Calculated properties

r²SCAN + SOC predicts that rhombohedral MgPtSc2O6 in R-3 has a VB spin splitting of 0.00 meV, a valence-band spin-splitting coefficient α of 0.00 eV Å, a conduction-band spin splitting of 0.00 meV and a spin-splitting coefficient α for conduction electrons of 0.00 eV Å.
r²SCAN + SOC predicts that orthorhombic Cs2ReO3Cl3 in Pnma has a VB spin splitting of 0.00 meV, a valence-band spin-splitting coefficient α of 0.00 eV Å, a conduction-band spin splitting of 0.00 meV and a spin-splitting coefficient α for conduction electrons of 0.00 eV Å.
r²SCAN + SOC gives triclinic K4PdAs2S8 in P-1 a VB spin splitting of 0.00 meV, a valence-band spin-splitting coefficient α of 0.00 eV Å, a conduction-band spin splitting of 0.00 meV and a spin-splitting coefficient α for conduction electrons of 0.00 eV Å.
r²SCAN + SOC gives orthorhombic RbBa2PaO5 in Immm a VB spin splitting of 0.00 meV, a valence-band spin-splitting coefficient α of 0.00 eV Å, a conduction-band spin splitting of 0.00 meV and a spin-splitting coefficient α for conduction electrons of 0.00 eV Å.